Computed values

thermal ALD of RhAl on Al/Rh-terminated RhAl(110) from RhCp(CO)2, then AlH3(N(CH3)3), doses: 10 Pa for 2 s then 100 Pa for 10 s, with 5 s purges by a mean-field microkinetic model on optB88-vdW//rev-vdW-DF2 (worse than guessing on published processes) (remark: this model missed its lab check; the model has no sink for the precursor's carbon, so any that stays limits growth; the cycles deposit an excess of the co-reactant's metal, off the film's composition, with solid C favoured; the amount may depend on the film's assumed reach; the co-reactant alone keeps depositing its own metal) → net Al gain per ALD cycle at a substrate temperature of 300 °C 3.9e+06 atoms/nm², net Rh gain per ALD cycle at a substrate temperature of 300 °C 5.2 atoms/nm², net Al gain per ALD cycle at a substrate temperature of 400 °C 1.1e+07 atoms/nm², net Rh gain per ALD cycle at a substrate temperature of 400 °C 15 atoms/nm²
reaction Ru(C6H6)(tmm)(g) + H2(g) → Ru(s) + C6H6(g) + 2 C2H4(g), tmm: trimethylenemethane by CCSD(T) with measured sublimation enthalpies → enthalpy of reaction at 298 K -0.99 eV
polar orthorhombic (Pca21) HfO₂ with Ti on 6.25% of the cation sites, (001)-oriented film at -3% epitaxial strain, biaxial, one Hf₃₀Ti₂O₆₄ special quasirandom structure, uniform switching through the Pbcm phase, oxygen ions passing through the cation planes by r²SCAN (remark: not checked against measurements) → barrier height for polarization switching 118.9 meV per formula unit, E_reversed − E_initial (dopants fixed in place) 0.1 meV per formula unit, ½ΔP on switching, c-axis component 66.5 μC/cm2
surface obtained by adding 0.8 HCl units per nm² to clean Si(100) with p(2×2) dimer buckling, recoil ejection of Cl from the surface, Cl recoil perpendicular to and away from the surface, outermost site, 1 Cl–Si surface bond, cell area 1.18 nm², 0 K by HSE06 on r²SCAN geometries (remark: the same calculation in r2SCAN missed its lab check on differences between elements' cohesive energies) → frozen-geometry removal energy E_rem of neutral Cl 4.13 eV
disilicon dinitride oxide in Cmc2₁, hydrogen–boron defect pair (Hᵢ–B_Si), charge +1, spin 1/2, about C1 symmetry, nucleus: B with 1 O at 1.43 Å and 3 N at 1.52 to 1.70 Å, part of the defect, 1.64 Å from the atom with the most spin by HSE06 (remark: in a test radical the isotropic part was over 25% off the all-electron value) → smallest-magnitude ¹¹B A-tensor principal component -12.3 MHz, intermediate-magnitude principal value of the ¹¹B hyperfine tensor -17.3 MHz, boron-11 HFC principal value (largest in magnitude) -18.6 MHz, core-polarization contribution to the ¹¹B isotropic hyperfine coupling constant 1.76 MHz
TiCl4 adsorbed on fluorinated bixbyite In2O3(111), with 3.4 bridging F per nm², coverage 0.56 per nm², intact by r²SCAN+rVV10 (remark: not checked against measurements; a bond of the surface opens) → adsorption energy E_ads (negative = exothermic) -2.18 eV
third transition state in the aqueous cleavage of the Si-O bond of Si(OH)3-OZr(OH)3 (a cluster model of a silicate of Zr) by water (helped by H3PO4), 3 further explicit waters, etchant at 1 mol/L, associative path; at this point: Si-O breaks by ωB97M-V/SMD//B3LYP-D4 → WBI of the Si–O bond to the leaving group 0.25, IAO atomic charge at the Si centre 1.90 e, intrinsic atomic orbital (IAO) charge of the departing oxygen -0.85 e
amorphous In-Ga-Zn oxide (In:Ga:Zn = 4:2:3), In atom (bonded to 6 O at 2.06 to 2.44 Å), defect-free, quenched sample 5 by LAK on r²SCAN geometries (remark: such values missed their lab check, which had only other elements; a learned potential made the glass; the sign means little, as η is near 1) → ¹¹⁵In quadrupolar coupling constant C_Q -312 MHz
gas-phase DI channel e⁻ + CBr₃ → 2e⁻ + CBr₂⁺ + Br by CCSD(T)//ωB97X-D3(BJ) (remark: not checked against measurements) → 0 K thermochemical threshold energy 11.06 eV
ClO₂⁺ + O dissociation pathway of isolated ClO₃⁺ by ωB97M-V//ωB97X-D3(BJ) (remark: not checked against measurements) → D(0 K) 1.01 eV
NiSi (MnP prototype), (011) twin boundary, N interstitial, ground-state solute position, one solute per 0.66 nm² of boundary by r²SCAN → shortest N–Si interatomic distance involving the solute 1.73 Å, shortest N–Ni interatomic distance involving the solute 1.92 Å, Bader charge of the nitrogen solute -1.94 e, site volume of the N solute from Voronoi tessellation 8.7 Å³
clean, distorted cubic TaN(100) surface, Cl atom (in ClH2Si; bonded to Si, and to Ta of the surface) of reacted SiH2Cl2 (split into ClH2Si (on Ta) and Cl (on Ta)), areal coverage of 0.65 per square nanometer by PBEsol ΔSCF on r²SCAN+rVV10 geometries (remark: not checked against measurements; the thin slab distorts; the surface is metastable, as it has a lower form; the slab is probably too thin, so it may be 0.4 eV off; other products may be lower) → ΔBE(Cl 2p3/2) vs. Cl bonded to Si in SiH₂Cl₂(g) (adsorbate-free surface work function Φ added) -2.98 eV
gaseous MnO2⁻, quintet, anion of: manganese dioxide by ωB97X-D3(BJ) → Hirshfeld charge of the manganese atom 0.16 e, Hirshfeld charge on each O atom -0.58 e, Hirshfeld spin population ρ_spin(Mn) 3.90, per-atom O Hirshfeld spin population 0.05
elementary step HI(ads) + Cl(ads) → HCl(ads) + I(ads) on W(110) by optB88-vdW//rev-vdW-DF2 (remark: not checked against measurements) → energy change of the surface reaction, each species adsorbed on its own -0.05 eV
bare TiN(100) surface, surface Ti atom (bonded to 5 N, and to Cl of the adsorbate; 0.1 Å above the adsorbate-free surface's top heavy atom; one of 2 alike) beside the adsorbed product of the step HfCl3* → HfCl2* + Cl* (earlier: HfCl4 dissociates at its bond to Cl), areal coverage of 0.86 per square nanometer by r²SCAN ΔSCF on r²SCAN+rVV10 geometries (remark: its lab check passed, but had no case like this; the product may have lower forms) → ΔE_B(Ti 2p3/2) relative to the substrate line 0.58 eV, Ti 2p3/2 CLS in the initial-state approximation, relative to the substrate peak 0.64 eV, Ti 2p3/2 core-level shift from the substrate line (final-state part only) -0.06 eV
indium antimonide in F-43m, Zn on In's site at the intrinsic stacking fault on (111), net charge -1 e by r²SCAN (VASP) → Bader charge of Zn at the site nearest the fault plane 0.4 e, minimum Zn–Sb separation for the site nearest the fault plane 2.670 Å, distance of the Zn atom from its nominal position when occupying the site nearest the fault plane 0.01 Å, Bader charge of Zn far from the fault 0.3 e, minimum Zn–Sb distance far from the fault plane 2.664 Å, off-site shift Δr(Zn) at a site remote from the fault 0.01 Å
RuAl(100) slab with one Si atom substituted at the Ru site 4.3 Å below its Al-terminated surface by RPBE on rescaled rev-vdW-DF2 geometries (remark: the same calculation in rev-vdW-DF2 missed its lab check on pure metals) → substitution energy of Si for Ru relative to bulk Si and bulk Ru 0.72 eV
In single atom + V_S(top) + V_S(bottom), nearest pair, in free-standing 1T-HfS₂ monolayer by HSE06+rVV10 on r²SCAN+rVV10 geometries (remark: not checked against measurements; assumes that the spin changes freely) → trans-sheet penetration energy barrier measured from the as-landed position 1.43 eV
freestanding (110)-oriented tetragonal Hf₀.₅Zr₀.₅O₂ (P42/nmc) thin film with a thickness of 6 cation layers, indexed on a 3.6 × 3.6 × 5.2 Å cell, Hf and Zr in alternate planes, with 1 × (3 O replaced by 2 N) on each face per 26 Å² cell by r²SCAN+rVV10 (remark: not checked against measurements; the film left that phase as it relaxed, and what it became depends on the search; the k-mesh can miss a band edge) → higher of the two faces' vacuum levels minus the valence band edge energy 6.93 eV, ionization energy of the surface with the lower vacuum level 6.88 eV, E_vac − E_CBM at the surface with the higher vacuum level 3.45 eV, E_EA on the low-vacuum-level side of the slab 3.40 eV, calculated VBM–CBM gap (counting any surface states) 3.48 eV
Nd-substituted wurtzite AlN (8.33% cation-site substitution), cell and ions relaxed to zero stress, single Al₄₄Nd₄N₄₈ SQS cell by HSE06 (remark: the same calculation in r2SCAN+rVV10 missed its lab check) → squared thickness-mode coupling factor k_t² 7.2 %
Gd-doped m-Hf₀.₅Zr₀.₅O₂ (P21/c), 6.25 cat% Gd, with 1.56% compensating O vacancies, cell and ions relaxed to zero stress, single Hf₁₅Zr₁₅Gd₂O₆₃ SQS cell by HSE06 (remark: not checked against measurements) → smallest pseudocubic lattice constant 5.176 Å, intermediate axis length of the pseudocubic unit cell 5.199 Å, longest pseudocubic axis 5.340 Å
C in place of N at the 180° domain wall on (11-20) in wurtzite AlN, the armchair inversion boundary, charge -1, one defect per 107 Å² of wall by HSE06 on r²SCAN+rVV10 geometries (remark: not checked against measurements; uncorrected for its images' field, which can attract the wall) → E_bind (defect–wall, positive when attractive) -0.006 eV, magnitude of ΔE between the domains on either side of the wall 0.000 eV
aqueous Ge–Ge hydrolysis of the germanium model cluster Ge(GeH₃)₂(OH)–GeH₃, microsolvated by 3 additional waters, in pure water, direct adduct-free channel, not the lowest channel located by ωB97M-V/C-PCM//B3LYP-D4 (remark: this method missed its lab check; the vibrations don't confirm a saddle; ωB97M-V's barriers for Ge and SiGe are far above those from measured etch rates) → Gibbs energy of activation at 25 °C taken as the largest increase from the reactants or any preceding minimum 159.0 kJ mol⁻¹
amorphous In-Ga-Zn oxide (In:Ga:Zn = 1:2:1), O atom (bonded to 2 Ga and 1 Zn; 3.17 Å from the defect) at interstitial H (charge -1; as H on metal; nearest metals Zn at 1.6 Å, Ga at 1.8 Å, In at 3.1 Å, Ga at 3.2 Å and Ga at 3.2 Å) by HSE06 on r²SCAN geometries (remark: such values missed their lab check; a learned potential made the glass; usually not the lowest form at this charge) → C_Q(¹⁷O) 4.02 MHz